Computed values

Formula  Space group  Case  Theory  Remark  Isotropic hyperfine coupling constant of ¹⁷⁷Hf [MHz]  Axial hyperfine constant b of hafnium-177 with A∥ = a + 2b [MHz]
monoclinic HfO2  P21/c  Mg on Hf's site, charge -1, spin 1/2, about C1 symmetry, nucleus: Hf with 7 O at 2.03 to 2.22 Å, 2.16 Å from the atom with the most spin  PBEsol on HSE06 geometries  this charge is never the stable one; the isotropic part lacks core polarization  -15.1  -0.52